Simulation summary

According to DFT-r2SCAN, tetragonal RbLiHgSe2 [I-4m2, no. 119] has an energy of formation of -1.0 eV/atom.

At the DFT-PBEsol level, orthorhombic Ir3Fe3Cu2 [Cmmm, no. 65] (-2.4% biaxial strain parallel to (001)) shows a net moment of 1.1 μB/atom.

According to DFT-PBEsol, tetragonal HgMn6Te7 [I-4m2, no. 119] has a net moment of 2.1 μB/atom.

According to DFT (LDA), hexagonal Mg2LaSmCu4 [P-6m2, no. 187] (+1% [0001] uniaxial strain) has a net moment of 0.7 μB/atom.

According to DFT-r2SCAN, rhombohedral Ca2Rh3Zn [R-3m, no. 166] (+1% [0001] uniaxial strain) has a volume of 18 Å³/atom.

According to SevenNet-l3i5 (machine-learned potential), tetragonal Cs2AuH5 [I4mm, no. 107] (-3% (001) biaxial strain, out-of-plane dimension fixed) has an energy relative to the unstrained cell of 3.521 meV/atom and a mean in-plane stress, positive in tension of -0.918 GPa.

At the DFT (LDA) level, BaPtPb3 [I4mm] shows a volume of 28 Å³/atom.

At the DFT-r2SCAN level, cubic Ag7Ge [Fm-3m, no. 225] (-0.5% biaxial strain parallel to (001)) shows a theoretical band gap of 0.0 eV.

According to DFT-HSE06, BaSrScTiO6 [F-43m] has a theoretical band gap of 0.0 eV.

At the DFT-r2SCAN level, trigonal La6Co2Pd [P-31m, no. 162] (P-31m configuration, 33% heteroatomic pairs) shows a volume of 33 Å³/atom.

At the DD-r²SCANH level, rhombohedral Be2Zn3S3Te2 [R3m, no. 160] (sheared by +1.8% between the [0001] and [1-100] axes) shows a theoretical band gap of 1.9 eV.

According to DFT-HSE06, orthorhombic Ba4SbTe2I [Cmme, no. 67] has a volume of 44 Å³/atom.